H-capped Si0.5Ge0.5(100)-(2×1) surface (one H per dimer atom) to which 0.8 O per nm² have been added, recoil ejection of SiH from the surface, kick along the outward normal to the group SiH as a whole, which has 1 Si-Si, 1 Si-Ge and 1 Si-O bonds to the surface and whose Si lies 1.38 Å below the highest atom, 1.22 nm² cell at 0 K by DFT-r2SCAN → length of its Si-Si bond to the surface (before the kick) 2.34 Å, pre-kick Si-Ge surface-attachment bond length 2.45 Å, pre-kick Si-O surface-attachment bond length 1.65 Å, intragroup Si-H bond length before the kick 1.49 Å, pre-recoil total Bader charge of the fragment 0.92 e, average Bader charge on the bonded O neighbours prior to recoil -1.64 e